Simulation summary

P solute at the Σ5(310)[001] STGB in fcc Ir, solute coverage of one atom per 0.94 nm² | DFT-r2SCAN (remark: only its sign was checked against measurements) | ΔW_sep per solute atom (Rice-Wang), solute at the most stable site of either fracture surface, negative for embrittlement: -1.96 eV | solute-induced change in work of separation, with the solute at its most stable site on either fracture surface: -0.34 J/m2